rev-vdW-DF2 gives atomic chlorine adsorbed on the Si-terminated (110) surface of Mo<sub>3</sub>Si with 3.7 preadsorbed N(CH<sub>3</sub>)<sub>2</sub> per nm² (surface cell area 1.35 nm²) (remark: the layer rearranges into a higher form than its reference, and a lower one may exist; the search may have missed a lower arrangement of the layer) a nearest surface Mo distance from adsorbate Cl of 2.47 Å.